First-principles data

crystal, space group, theory, density [g/cm³], energy above competing phases [meV/atom], cohesive energy [eV/atom]
F3O2Tl7, Cm, r2SCAN+rVV10, 9.29, 66, 3.29
NaCrOS, I41md, DFT-r2SCAN, 3.76, 196, 4.17